According to DD-PBE0, interstitial hydrogen in amorphous indium gallium zinc oxide (In:Ga:Zn = 2:1:2) (Fermi level at the conduction band minimum, against ½H2) (remark: a learned potential made the glass; not checked against measurements; some of its traps are shallow in r2SCAN, and may ionise in a larger cell) has a std. dev. of formation energy over sites, q = -1 of 0.39 eV.

According to DFT-HSE06, substitutional hydrogen on an oxygen site, H_O, in amorphous indium gallium zinc oxide (In:Ga:Zn = 1:4:1) (Fermi level at the conduction band minimum, against ½O2 and ½H2) (remark: a learned potential made the glass; not checked against measurements; some of its traps are shallow in r2SCAN, and may ionise in a larger cell) has a std. dev. of formation energy over sites, q = -1 of 0.41 eV.

According to DFT-r2SCAN, hydrogen interstitial defect in a-In-Ga-O, In/Ga = 3/1 (Fermi level at the conduction band minimum, against ½H2) (remark: a learned potential made the glass; not checked against measurements) has a std. dev. of formation energy over sites, q = +1 of 0.18 eV.

According to DFT-r2SCAN, chlorine interstitial defect in a-In-Ga-O, In/Ga = 1/5 (Fermi level at the conduction band minimum, against ½Cl2) (remark: a learned potential made the glass; not checked against measurements) has a std. dev. of formation energy over sites, q = -1 of 0.43 eV.

According to HSE06 (relaxed in HSE06), interstitial hydrogen in amorphous indium gallium zinc oxide (In:Ga:Zn = 3:2:1) (Fermi level at the conduction band minimum, against ½H2) (remark: a learned potential made the glass; not checked against measurements; some of its traps are shallow in r2SCAN, and may ionise in a larger cell) has a std. dev. of formation energy over sites, q = -1 of 0.45 eV.

At the DFT-HSE06 level, a V_O–2H complex in amorphous InGaZnO4 (quench rate 270 K/ps) (Fermi level at the conduction band minimum, against ½O2 and ½H2) (remark: a learned potential made the glass; not checked against measurements) shows a std. dev. of formation energy over sites, q = +2 of 0.55 eV and a std. dev. of formation energy over sites, q = 0 of 0.71 eV.

According to DD-PBE0, V_O in amorphous In-Ga-Zn-O (In:Ga:Zn = 2:3:1 at. ratio) (Fermi level at the conduction band minimum, against ½O2) (remark: a learned potential made the glass; not checked against measurements; some of its traps are shallow in r2SCAN, and may ionise in a larger cell) has a std. dev. of formation energy over sites, q = 0 of 0.47 eV.

At the DFT-r2SCAN level, oxygen vacancy (V_O) in amorphous gallium zinc oxide with Ga:Zn = 1:5 (Fermi level at the conduction band minimum, against ½O2) (remark: a learned potential made the glass; not checked against measurements) shows a std. dev. of formation energy over sites, q = +2 of 0.68 eV and a std. dev. of formation energy over sites, q = 0 of 0.29 eV.

At the DD-PBE0 level, the nitrogen-on-oxygen substitutional defect in amorphous indium-gallium-zinc oxide (In:Ga:Zn molar ratio of 2:1:3) (Fermi level at the conduction band minimum, against ½N2 and ½O2) (remark: a learned potential made the glass; not checked against measurements, and a related check on crystals missed; a single hole may be bound too weakly) shows a std. dev. of formation energy over sites, q = 0 of 0.21 eV.

According to HISS, O-site Cl in amorphous In-Zn mixed oxide ([In]:[Zn] = 5:1) (Fermi level at the conduction band minimum, against ½Cl2 and ½O2) (remark: a learned potential made the glass; not checked against measurements; the sites that gave a value needn't be typical; some sites trap no further electrons; some of its traps are shallow in r2SCAN, and may ionise in a larger cell) has a std. dev. of formation energy over sites, q = -1 of 0.73 eV.

According to DFT-r2SCAN, the nitrogen-on-oxygen substitutional defect in amorphous indium-gallium-zinc oxide (In:Ga:Zn molar ratio of 1:2:1) (Fermi level at the conduction band minimum, against ½N2 and ½O2) (remark: a learned potential made the glass; not checked against measurements, and a related check on crystals missed; a single hole may be bound too weakly) has a std. dev. of formation energy over sites, q = 0 of 0.18 eV.

According to DD-PBE0, V_O in amorphous In-Ga-Zn-O (In:Ga:Zn = 1:1:4 at. ratio) (Fermi level at the conduction band minimum, against ½O2) (remark: a learned potential made the glass; not checked against measurements; some of its traps are shallow in r2SCAN, and may ionise in a larger cell) has a std. dev. of formation energy over sites, q = 0 of 0.36 eV.